Calculations on Ni2Ge (space group Pnma, no. 62) (at 300 K) with r²SCAN (remark: metallic, and in good metals electrons carry most of the heat; the lattice part leaves out scattering by electrons, so may be too high) yield a κ_el at 300 K from the Wiedemann–Franz relation of 33 W/m·K, a phonon thermal conductivity of 2.5 W/m·K, a κ_L (isotopically pure) of 2.5 W/m·K, a κ_L at 100 nm grain size of 2.2 W/m·K, a lattice contribution to the thermal diffusivity of 0.75 mm²/s, a volumetric heat capacity at constant volume of 3.34 MJ/(m³ K) and a mode-heat-capacity-weighted average anharmonic linewidth as a percentage of frequency of 3.4.
With r²SCAN, we obtain for Cu3Au-type VIr3 (at 300 K) (remark: metallic, and in good metals electrons carry most of the heat; the lattice part leaves out scattering by electrons, so may be too high) a κ_el at 300 K from the Wiedemann–Franz relation of 67 W/m·K, a phonon thermal conductivity of 13 W/m·K, a κ_L (isotopically pure) of 13 W/m·K, a κ_L at 100 nm grain size of 10 W/m·K, a lattice contribution to the thermal diffusivity of 4.5 mm²/s, a volumetric heat capacity at constant volume of 2.84 MJ/(m³ K) and a mode-heat-capacity-weighted average anharmonic linewidth as a percentage of frequency of 0.91.
Calculations on Pd4Se (space group P-421c, no. 114) (at 300 K) with r²SCAN (remark: metallic, and in good metals electrons carry most of the heat; the lattice part leaves out scattering by electrons, so may be too high) yield a κ_el at 300 K from the Wiedemann–Franz relation of 14 W/m·K, a phonon thermal conductivity of 1.5 W/m·K, a κ_L (isotopically pure) of 1.5 W/m·K, a κ_L at 100 nm grain size of 1.3 W/m·K, a lattice contribution to the thermal diffusivity of 0.60 mm²/s, a volumetric heat capacity at constant volume of 2.52 MJ/(m³ K) and a mode-heat-capacity-weighted average anharmonic linewidth as a percentage of frequency of 4.4.
With r²SCAN, we obtain for D024 TiPd3 (space group P63/mmc) (at 300 K) (remark: metallic, and in good metals electrons carry most of the heat; the lattice part leaves out scattering by electrons, so may be too high) a κ_el at 300 K from the Wiedemann–Franz relation of 20 W/m·K, a phonon thermal conductivity of 4.1 W/m·K, a κ_L (isotopically pure) of 4.2 W/m·K, a κ_L at 100 nm grain size of 3.4 W/m·K, a lattice contribution to the thermal diffusivity of 1.5 mm²/s, a volumetric heat capacity at constant volume of 2.67 MJ/(m³ K) and a mode-heat-capacity-weighted average anharmonic linewidth as a percentage of frequency of 1.4.
With r²SCAN, we obtain for Co2AlSi2 (space group P-3m1, no. 164) (at 300 K) (remark: metallic, and in good metals electrons carry most of the heat; the lattice part leaves out scattering by electrons, so may be too high) a κ_el at 300 K from the Wiedemann–Franz relation of 87 W/m·K, a phonon thermal conductivity of 15 W/m·K, a κ_L (isotopically pure) of 15 W/m·K, a κ_L at 100 nm grain size of 9.8 W/m·K, a lattice contribution to the thermal diffusivity of 5.1 mm²/s, a volumetric heat capacity at constant volume of 2.92 MJ/(m³ K) and a mode-heat-capacity-weighted average anharmonic linewidth as a percentage of frequency of 1.1.
With r²SCAN, we obtain for Ti2ZnN MAX phase (at 300 K) (remark: metallic, and in good metals electrons carry most of the heat; the lattice part leaves out scattering by electrons, so may be too high) a κ_el at 300 K from the Wiedemann–Franz relation of 21 W/m·K, a phonon thermal conductivity of 9.2 W/m·K, a κ_L (isotopically pure) of 9.5 W/m·K, a κ_L at 100 nm grain size of 5.9 W/m·K, a lattice contribution to the thermal diffusivity of 3.5 mm²/s, a volumetric heat capacity at constant volume of 2.60 MJ/(m³ K) and a mode-heat-capacity-weighted average anharmonic linewidth as a percentage of frequency of 1.8.
Calculations on AlTi4N3 (space group P63/mmc) (at 300 K) with r²SCAN (remark: metallic, and in good metals electrons carry most of the heat; the lattice part leaves out scattering by electrons, so may be too high) yield a κ_el at 300 K from the Wiedemann–Franz relation of 16 W/m·K, a phonon thermal conductivity of 32 W/m·K, a κ_L (isotopically pure) of 34 W/m·K, a κ_L at 100 nm grain size of 19 W/m·K, a lattice contribution to the thermal diffusivity of 12 mm²/s, a volumetric heat capacity at constant volume of 2.76 MJ/(m³ K) and a mode-heat-capacity-weighted average anharmonic linewidth as a percentage of frequency of 0.48. Measurements on it find a thermal conductivity of 12 W/(m K) (ceramic).
Calculations on Ti2CN (space group P4/mmm, no. 123) (at 300 K) with r²SCAN (remark: metallic, and in good metals electrons carry most of the heat; the lattice part leaves out scattering by electrons, so may be too high) yield a κ_el at 300 K from the Wiedemann–Franz relation of 48 W/m·K, an a-axis phonon thermal conductivity κ_ph of 37 W/m·K, a κ_L along b of 37 W/m·K and a c-axis lattice thermal conductivity of 36 W/m·K.